{"compound": "CH2CCHCCH2 adsorbate on a Ni/Si-terminated NiSi(010) slab (bulk axes b < a < c)", "method": "rev-vdW-DF2", "shortest bond from adsorbate C to surface Si [Å]": 1.91, "shortest bond from adsorbate C to surface Ni [Å]": 2.08, "longest C-C bond length within the adsorbate [Å]": 1.51}
{"compound": "CpH adsorbed on bare CoSi2(111), ending in a Si-Co-Si trilayer", "system": "associative (non-dissociative) adsorption at 0.91 nm⁻²", "method": "rev-vdW-DF2", "shortest bond from adsorbate C to surface Si [Å]": 1.95}